DFT results

| formula | system | functional | remark | lower limit of log10 of the uptake rate on O-covered Mo over that on SiOCH (250 °C) | lower limit of log10 of the uptake rate on O-covered Mo over that on SiOCH (350 °C) | upper limit of log10 of the uptake rate on O-covered Mo over that on SiOCH (250 °C) | upper limit of log10 of the uptake rate on O-covered Mo over that on SiOCH (350 °C) |
|---|---|---|---|---|---|---|---|
| Mo(110), with half a layer of O in threefold hollows (2×1) versus methylated amorphous SiO2 (a model of SiOCH), with 2.8 Si-CH3 and 1.4 OH per nm² | initial uptake of tricarbonyl(2,3-dimethylbutadiene)ruthenium with no inhibitor, precursor at 10 Pa | transition-state theory on r²SCAN+rVV10 (no better than guessing on published processes) | this method missed its lab check on sticking probabilities; first steps on ideal surfaces, not a film's selectivity; one patch of a glass that a learned potential made; the limits are for a further step that takes 1 s or no time; the slab may have a lower form; this approach missed its lab check on selectivity; uptake on O-covered Mo may be too high; uptake on SiOCH may be too low | 12.0 | 7.5 | 13.6 | 13.7 |